Simulation summary

According to RPBE//rev-vdW-DF2, Rh(acac)3(ads) on Rh(211) at a precoverage of 11.2 B nm⁻² (1.78 nm² cell, acac: acetylacetonate) (remark: the same calculation in rev-vdW-DF2 missed its lab check on clean surfaces; the surface itself rearranges; the clean surface was searched harder than the layer) has a ΔΔE_ads vs. clean surface (positive = weaker binding) of 0.67 eV. According to optB88-vdW//rev-vdW-DF2, CH2OH on Ru(10-15) with 2.4 Me-amd nm⁻² preadsorbed (1.69 nm² cell, Me-amd: N,N'-dimethylacetamidinate) (remark: the same calculation in rev-vdW-DF2 missed its lab check on clean surfaces; the clean surface's cell may differ in width) has a ΔΔE_ads vs. clean surface (positive = weaker binding) of 0.46 eV. At the optB88-vdW//rev-vdW-DF2 level, Sc(Me-amd)3 adsorbed on Al/Sc-terminated Al3Sc(111) precovered with 6.9 H per nm² (2.03 nm² cell, Me-amd: N,N'-dimethylacetamidinate) (remark: the same calculation in rev-vdW-DF2 missed its lab check on clean surfaces; the search may have missed a lower arrangement of the layer; it binds differently on the clean surface) shows a ΔΔE_ads vs. clean surface (positive = weaker binding) of 0.58 eV. At the rev-vdW-DF2 level, adsorbed SiH2Cl2 on Si-terminated NbSi2(10-12) carrying 6.5 pre-adsorbed Br per nm² (in-plane cell area 1.53 nm²) (remark: this method missed its lab check on clean surfaces; the surface itself rearranges; an adsorbed state may be short-lived; it binds differently on the clean surface) shows a ΔΔE_ads vs. clean surface (positive = weaker binding) of 0.60 eV.